DFT results

With HSE06 ΔSCF on r2SCAN+rVV10 geometries, we obtain for a C atom (in a molecule with no bond to the surface; bonded to H, N and C; one of 2 alike) of intact adsorbed pyridine on a-SiO₂ functionalized with OH at 4.1 groups/nm² (coverage 0.69 per nm²) (remark: not checked against measurements; one small patch, and a learned potential made the glass; the surface is metastable, as it has a lower form) a core-level C 1s binding-energy shift (relative to C bonded to H, N and C in gaseous pyridine) of -0.03 eV.